According to r²SCAN+rVV10 on rev-vdW-DF2 geometries, an ordered monolayer of the thiol C7H8S (R-SH → RS* + H*, R = benzyl, H* on a surface anion) on pristine (101) face of TiO₂ in the anatase structure (1-molecule cell, 2.58 molecules/nm²) (remark: this kind of calculation missed its lab check; such changes were mostly too negative; protons moved, so the layer isn't quite the equation's product) has a work function shift relative to the uncoated surface, from the vacuum potential step in the absence of band bending of -1.16 eV.
At the BEEF-vdW on rev-vdW-DF2 geometries level, an ordered monolayer of the amine C6H7N (R-NH2 → RNH2*, R = phenyl) on clean Cu(110) single-crystal surface (2-molecule cell, 3.19 molecules/nm²) (remark: this kind of calculation missed its lab check; such changes were mostly too negative; a thicker slab binds a little more weakly) shows a work function difference (coated minus uncoated) of -1.46 eV.